First-principles data

CHCHCCH adsorbed on Cu(111) was studied in rev-vdW-DF2 (remark: this method missed its lab check), where its formation energy (against CH4(g) and H2(g)) equals 6.24 eV. CN on the mixed aluminum/cobalt-terminated CoAl (110) surface was studied in rev-vdW-DF2 (remark: this method missed its lab check), where its formation energy (against CH4(g), NH3(g) and H2(g)) equals 1.63 eV. Within optB88-vdW//rev-vdW-DF2, BOC(CH3)(CHC(CH3)(O)) adsorbed on Ru(10-15) (remark: the same calculation in rev-vdW-DF2 missed its lab check) is found to have a formation energy (against BH3(g), H2O(g), CH4(g) and H2(g)) of 1.00 eV. Within DD-PBE0, a single F-for-O substitution in an amorphous oxide with cation composition In:Ga:Zn = 1:3:2 (O position with first-shell Ga at 1.82, 1.88 Å and Zn at 1.94 Å in the undefected host, EF at the CB minimum, (1/2)F2 and (1/2)O2 as energy references) (remark: a learned potential made the glass; not checked against measurements; one site in one model) is found to have a formation energy (charge +1) of 0.16 eV. Within r2SCAN+rVV10//rev-vdW-DF2, N(CH3)2 on Al/Ni-terminated NiAl(110) in the presence of preadsorbed oxygen (6.4 × 10¹⁴ atoms/cm²) (surface cell area 0.94 nm²) (remark: the same calculation in rev-vdW-DF2 missed its lab check on clean surfaces; the search may have missed a lower arrangement of the layer) is found to have a formation energy (against CH4(g), NH3(g) and H2(g)) of 1.40 eV and a change in adsorption energy from the clean surface (positive if weaker) of -0.30 eV. Within RPBE//rev-vdW-DF2, Ir(C2H4)/Ir(211) (remark: the same calculation in rev-vdW-DF2 missed its lab check) is found to have a formation energy (against Ir(s), CH4(g) and H2(g)) of 1.35 eV. N(CH3)2 adsorbed on Si-terminated tetragonal MoSi2(112) precovered with 15.7 Si per nm² (1.65 nm² cell) was studied in r2SCAN+rVV10//rev-vdW-DF2 (remark: the same calculation in rev-vdW-DF2 missed its lab check on clean surfaces; the surface itself rearranges; the layer rearranges into a lower form than its reference; the search may have missed a lower arrangement of the layer; the layer is metastable), where its formation energy (against CH4(g), NH3(g) and H2(g)) equals 0.54 eV. a single F-for-O substitution in an amorphous oxide with cation composition In:Ga:Zn = 2:1:3 (on O site, pre-defect bond distances to Zn/In/In = 1.89/2.05/2.12 Å, EC − EF = 0, w.r.t. ½F2 and ½O2) was studied in HSE06 (relaxed in HSE06) (remark: a learned potential made the glass; not checked against measurements; one site in one model), where its formation energy (charge +1) equals -1.65 eV. Within RPBE//rev-vdW-DF2, CNH2 on C/Rh(111) at an C precoverage of 4.0 atoms/nm² (surface cell area 1.01 nm²) (remark: the same calculation in rev-vdW-DF2 missed its lab check on clean surfaces) is found to have a formation energy (against CH4(g), NH3(g) and H2(g)) of 1.50 eV and a change in adsorption energy from the clean surface (positive if weaker) of 0.18 eV. Al(CH3)2 adsorbed on Al-terminated θ-CuAl2(001) was studied in RPBE//rev-vdW-DF2 (remark: the same calculation in rev-vdW-DF2 missed its lab check), where its formation energy (against Al(s), CH4(g) and H2(g)) equals 1.39 eV. Within HISS, the F_O defect in a-In-Zn-O (In/Zn = 1/1) (at an O site originally bonded to Zn at 1.96 Å, In at 2.09 Å, In at 2.14 Å, Zn at 2.22 Å, Fermi level at the conduction band minimum, against ½F2 and ½O2) (remark: a learned potential made the glass; not checked against measurements; one site in one model; includes a lasting rearrangement of the glass) is found to have a formation energy (charge -1) of 0.96 eV. Within optB88-vdW//rev-vdW-DF2, (CH3)3CN adsorbed on the Al-terminated Al3Ta(110) surface (remark: the same calculation in rev-vdW-DF2 missed its lab check) is found to have a formation energy (against CH4(g), NH3(g) and H2(g)) of 1.38 eV. F occupying the oxygen site in a-InGaZnO4 cooled from the melt at 270 K/ps (n-type limit (EF at the CBM), ½F2 and ½O2 reservoirs, O site with pre-defect bonds Zn–O 1.89, 1.95, 2.10 Å and In–O 2.17 Å) was studied in HISS (remark: a learned potential made the glass; not checked against measurements; one site in one model; includes a lasting rearrangement of the glass), where its formation energy (charge -1) equals -0.57 eV. Within DD-PBE0, the N_O defect in a-Ga-Zn-O (Ga/Zn = 1/5) (on O site, pre-defect bond distances to Ga/Zn/Zn = 1.81/1.86/1.92 Å, EC − EF = 0, w.r.t. ½N2 and ½O2) (remark: a learned potential made the glass; not checked against measurements, and a related check on crystals missed; one site in one model) is found to have a formation energy (charge -1) of 3.55 eV. near-interfacial V_O in an amorphous Al2O3/InGaZn4O7 bilayer, both layers amorphous (layer: amorphous Al2O3, distance from interface 2: 2.1 Å, bonded atoms: 3 Al, Fermi level: VBM of a-InGaZn4O7, reference: O2 molecules) was studied in HISS (remark: one site in one model; not converged with the cell's size; not checked against measurements), where its formation energy (charge +1) equals 3.38 eV and its formation energy (charge 0) equals 6.18 eV. interstitial H near the interface of amorphous Al2O3 on amorphous InGaZnO4 (0.4 Å into the amorphous InGaZnO4 from interface 2, bonded to 1 O at charge +1, bonded to 1 In at charge -1, Fermi level at the VBM of amorphous InGaZnO4, against H2 molecules) was studied in HSE06 (remark: one site in one model; not checked against measurements), where its formation energy (charge +1) equals -3.40 eV.